Computed values

formula, space group, theory, ΔHf [eV atom⁻¹]
LaAgSi (lanthanum silver silicide), "P6̄m2, no. 187", r²SCAN, -0.58
Ba₂CoSe₄ (barium cobalt selenide), "P2/m, no. 10", r2SCAN+rVV10, -1.37
lithium hydrogen selenide (LiHSe), "R3̄, no. 148", GGA-PBE, -0.61
ScZrPd2, Fm-3m, r²SCAN, -0.74
Na2LaYS4, R-3m, r2SCAN+rVV10, -2.13
RbUF₄ (rubidium uranium fluoride), "P6̄, no. 174", r²SCAN, -3.65
La2YbO4, Fd-3m, r²SCAN, -3.39
GdRu6SnC2, Fm-3m, r²SCAN, -0.06
ArBeB2O3F2, R32, HSE, -2.44
La2ZrS5, Pbam, r²SCAN, -2.26
samarium borate (SmBO₃), "P1̄, no. 2", GGA-PBE, -3.05
lutetium borate (LuBO₃), "P2₁/m, no. 11", r2SCANh, -3.26